Calculated properties

* [WOF3(OH)(H2O)]/[WOF3(OH)(H2O)]⁻ couple in aqueous solution: ωB97M-V/C-PCM//B3LYP-D4 with no outer waters and a literature proton hydration energy (remark: the same calculation in ωB97M-V/SMD missed its lab check) E° vs SHE -0.06 V
* reduction half-reaction of [WOCl2(OH)2(H2O)]⁻ in aqueous solution, [WOCl2(OH)2(H2O)]⁻ + H⁺ + e⁻ → [WCl2(OH)3(H2O)]⁻: ωB97M-V/SMD//B3LYP-D4 with no outer waters (remark: this method missed its lab check; the method's mean absolute error on like measurements is 0.49 V) E° vs SHE -0.61 V
* the aqueous half-reaction [Cu(C4H4O5)(H2O)5] + e⁻ ⇌ [Cu(C4H4O5)(H2O)3]⁻ + 2 H2O, ligand, in any protonation state: L-malate: r2SCAN-D4/SMD//B3LYP-D4 with no outer waters and a literature proton hydration energy (remark: the same calculation in ωB97M-V/SMD missed its lab check; the method's mean absolute error on like measurements is 0.26 V) E° vs SHE -0.13 V
* the aqueous half-reaction [VO2F2(OH)]²⁻ + H⁺ + e⁻ ⇌ [VOF2(OH)2]²⁻: PBE0-D3(BJ)/SMD//B3LYP-D4 with no outer waters (remark: the same calculation in ωB97M-V/SMD missed its lab check; the method's mean absolute error on like measurements is 0.38 V) E° vs SHE 0.75 V
* half-cell reaction [TeO2F(OH)3]²⁻(aq) + 2 H⁺(aq) + 2 e⁻ ⇌ [TeO2F(OH)]²⁻(aq) + 2 H2O in water: r2SCAN-D4/SMD//B3LYP-D4 with no outer waters (remark: the same calculation in ωB97M-V/SMD missed its lab check; the method's mean absolute error on like measurements is 0.26 V) E° vs SHE 0.84 V
* the aqueous half-reaction [WCl5(H2O)] + e⁻ ⇌ [WCl5(H2O)]⁻: r2SCAN-D4/SMD//B3LYP-D4 with no outer waters and a literature proton hydration energy (remark: the same calculation in ωB97M-V/SMD missed its lab check; the method's mean absolute error on like measurements is 0.26 V; a species may have a lower form) E° vs SHE 0.60 V
* electrode reaction [Cu(C5H8NO2)(H2O)3]⁺ + e⁻ ⇄ [Cu(C5H8NO2)(H2O)] + 2H2O (aqueous), ligand, in any protonation state: L-prolinate: PBE0-D3(BJ)/SMD//B3LYP-D4 with 12 explicit outer waters (remark: the method's mean absolute error on like measurements is 0.19 V) E° vs SHE -0.12 V
* the aqueous half-reaction [WO2F2(OH)(H2O)]⁻ + H⁺ + e⁻ ⇌ [WOF2(OH)2]⁻ + H2O: ωB97M-V/SMD//B3LYP-D4 with no outer waters (remark: this method missed its lab check; the method's mean absolute error on like measurements is 0.49 V) E° vs SHE -0.44 V
* the aqueous half-reaction [CuF2(H2O)4]⁺ + e⁻ ⇌ [CuF2(H2O)4]: ωB97M-V/SMD//B3LYP-D4 with no outer waters and a literature proton hydration energy (remark: this method missed its lab check; the method's mean absolute error on like measurements is 0.49 V) E° vs SHE 3.02 V
* aqueous reduction half-cell reaction [TiF2(OH)2(H2O)2] + H⁺ + e⁻ ⇌ [TiF2(OH)(H2O)3]: PBE0-D3(BJ)/SMD//B3LYP-D4 with no outer waters (remark: the same calculation in ωB97M-V/SMD missed its lab check; the method's mean absolute error on like measurements is 0.38 V) E° vs SHE -0.36 V
* electrode reaction [Cu(C5HF6O2)(H2O)4]⁺ + e⁻ ⇄ [Cu(C5HF6O2)(H2O)2] + 2H2O (aqueous), ligand, in any protonation state: hexafluoroacetylacetonate: PBE0-D3(BJ)/SMD//B3LYP-D4 with 12 explicit outer waters (remark: the method's mean absolute error on like measurements is 0.19 V) E° vs SHE 0.15 V
* the aqueous half-reaction [WO2F3(OH)]²⁻ + H⁺ + e⁻ ⇌ [WOF3(OH)2]²⁻: r2SCAN-D4/SMD//B3LYP-D4 with no outer waters (remark: the same calculation in ωB97M-V/SMD missed its lab check; the method's mean absolute error on like measurements is 0.26 V) E° vs SHE -0.88 V